Computed values

When an ordered monolayer of the thiol C4H10S (R-SH → RS* + ½ H2, R = butyl) on (111) face of bare rhodium (4.02 molecules/nm², 1 per cell) is calculated with BEEF-vdW on rev-vdW-DF2 geometries (remark: not checked against measurements), the reaction energy per molecule relative to the uncoated surface and gas-phase molecules (negative = favorable) is -1.73 eV and the work function of the bare surface is 5.35 eV.
When dissociative electron ionisation of an isolated CF<sub>3</sub>CHO molecule into CF<sub>3</sub>CO⁺, atomic hydrogen and 2 outgoing electrons (parent molecule: trifluoroacetaldehyde) is calculated with B2GP-PLYP-D3(BJ)//ωB97X-D3(BJ) (remark: this method's mean absolute error is over its lab check's limit), the 0 K thermochemical threshold energy is 12.42 eV.